{"compound": "K2CN2", "space_group": "Cmc2_1", "method": "DFT (r2SCAN)", "ρ [g/cc]": 2.02, "atomization energy per atom [eV atom⁻¹]": 4.35}